DFT results

With HSE06 hybrid DFT, we obtain for CdHg2Be2O5 [#160] (remark: doubtful: it includes the strain energy of another functional's geometry) a formation enthalpy of -1.07 eV/atom.

With r2SCAN meta-GGA, we obtain for Rb3TaSeTe3 [#160] a mean atomic volume of 42.2 Å^3/atom.

With HSE06 hybrid DFT, we obtain for CaEuSn4 [#10] a computed bandgap of 0.00 eV.

Calculations on InGa2SbN4 [#160] with HSE06 hybrid DFT yield an electronic DOS in a window of about ±0.2 eV centered on the Fermi energy of 0.200 states/eV per atom.

With WC, we obtain for ScPdCuGe2 [#119] (biaxial ε∥ = -2.4%, (001) plane) a mean atomic volume of 16.0 Å^3/atom.

With WC, we obtain for ScZnIn2 [P4/mmm] an electronic DOS in a window of about ±0.2 eV centered on the Fermi energy of 0.332 states/eV per atom, a mean carrier speed at the Fermi energy of 7.794 10⁵ m/s, an arithmetic mean of the Voigt and Reuss shear moduli of 50.15 GPa, a VRH Young's modulus of 124.2 GPa, an elastic tensor component C11 of 137.2 GPa and an elastic tensor component C12 of 50.30 GPa.

Calculations on RbKZrF6 [#149] with r2SCAN meta-GGA yield a mean atomic volume of 20.9 Å^3/atom.

With DD-r²SCANH, we obtain for chlorine monofluoride [#14] (under an applied pressure of 1.5 GPa) a computed min. direct gap of 6.149 eV.

Calculations on Pt6MgAl [#225] with optB86b-vdW yield a formation enthalpy of -0.64 eV/atom.

Calculations on Na2TiCrS4 [#10] with GGA-PBEsol (remark: doubtful) yield a magnetic moment per atom of 0.26 Bohr magnetons per atom.

With HSE06 hybrid DFT, we obtain for K4CdAsP [#160] (remark: doubtful: it includes the strain energy of another functional's geometry) a mixing energy relative to K4CdAs2 and K4CdP2 in the R-3m structure of 0.990 meV per atom.

With r2SCAN meta-GGA, we obtain for NaInTe2 [#5] a directionally averaged hole effective mass (harmonic mean) of 0.414 m_0.

With WC, we obtain for Al6Si5 [#167] (biaxial ε∥ = -2.4%, (0001) plane) a mean atomic volume of 18.5 Å^3/atom.

Calculations on MgCdCa2O4 [#160] with HSE06 hybrid DFT (remark: doubtful: it includes the strain energy of another functional's geometry) yield a formation enthalpy of -2.26 eV/atom.

Experiment gives unstrained NbCo2 (MgCu2 type, Fd-3m) a band gap of 0 eV (a metal, no gap). Calculations on C15 NbCo2 [Fd-3m] (+3% biaxial strain in the (001) plane, other dimensions held) with r2SCAN meta-GGA yield a computed bandgap of 0.00 eV.

With GGA-PBEsol, we obtain for Ta3Ti3CN2 [P3m1] (remark: without LO-TO splitting) a highest Γ-point phonon frequency of 653 cm-1.

Experimentally, SrPd2As2 (I4/mmm) has a band gap of 0 eV (ThCr2Si2 type, collapsed tetragonal, a metal, no gap). Calculations on SrPd2As2 [#139] with SCAN yield a computed bandgap of 0.00 eV.

Calculations on Ag2InGaTeSe3 [#1] with r2SCAN meta-GGA yield a formation enthalpy of -0.49 eV/atom.

Calculations on V3MoN4 [#187] with HSE06 hybrid DFT yield an elastic tensor component C33 of 1013 GPa, an elastic tensor component C44 of 280.6 GPa, a νH of 0.195, an isotropic aggregate VP of 10.35 km s⁻¹, a polycrystalline transverse sound velocity of 6.368 km s⁻¹ and a θD^el of 1018 K.

Calculations on Pb3PtS7Te [#160] with rev-vdW-DF2 (remark: doubtful: differences from other cells or methods may come from unequal k-meshes, smearings or other settings) yield a lowest zone-centre optic mode frequency (negative when imaginary) of 12.52 cm-1.

Calculations on ScNiAl [#189] with PET-OMat-S (machine-learned potential) yield a B0 of 106 GPa.

Calculations on NiAu3Al8 [#221] with DFT-LDA yield a mean atomic volume of 16.9 Å^3/atom.

Calculations on LaNiSb2 [#129] (biaxial ε∥ = -0.5%, (110) plane) with GGA-PBEsol yield a mean atomic volume of 23.5 Å^3/atom.

With HSE06 hybrid DFT, we obtain for CaMn2Sn2 [I4/mmm] a computed bandgap of 0.00 eV.

With r2SCAN meta-GGA, we obtain for CdBeSSe [#156] a computed min. direct gap of 2.190 eV.

Calculations on In2Al4P3As3 [#156] (biaxial ε∥ = -2%, (0001) plane) with GGA-PBEsol yield a mean atomic volume of 22.6 Å^3/atom.

Calculations on NaCd2GaSe3S [#8] with rVV10 (remark: doubtful: it includes the strain energy of another functional's geometry) yield a mixing energy relative to NaCd2GaS4 and NaCd2GaSe4 in the I-42m structure of 1.567 meV per atom.

With HSE06 hybrid DFT, we obtain for NbCd3 [#221] a computed bandgap of 0.00 eV.

With r²SCAN+SOC, we obtain for TaAlSn [Imma] a mean atomic volume of 22.6 Å^3/atom.

With vdW-DF2, we obtain for Cs2KRhH6 [#225] an electron effective mass of 0.72 m_0.

Calculations on Ta4Cu [#69] with GGA-PBEsol yield a θD^el of 245.0 K.

With HSEsol, we obtain for SbFeO3 [#6] (remark: not the ground state) a magnetic moment per atom of 1.00 Bohr magnetons per atom.